Calculated properties

gaseous Ni(CO)3(CNMe) (name: tricarbonyl(methyl isocyanide)nickel) was studied in ωB97M-V//ωB97X-D3(BJ), where its C 2p weight in the excess-electron MO of the fragmented anion equals 64 %, its O 2p weight in the excess-electron MO of the fragmented anion equals 24 %, its portion of the attached electron's MO in the fragmented anion not spanned by the occupied free-atom shells equals 12 % and its root-mean-square (RMS) radius of the attached electron's orbital in the fragmented anion equals 2.3 Å.

Within ωB97M-V//ωB97X-D3(BJ), gaseous Pt(CO)3(PMe3) (name: tricarbonyl(trimethylphosphine)platinum) is found to have a C 2p weight in the excess-electron MO of the fragmented anion of 62 %, an O 2p weight in the excess-electron MO of the fragmented anion of 23 %, a portion of the attached electron's MO in the fragmented anion not spanned by the occupied free-atom shells of 13 % and a root-mean-square (RMS) radius of the attached electron's orbital in the fragmented anion of 2.4 Å.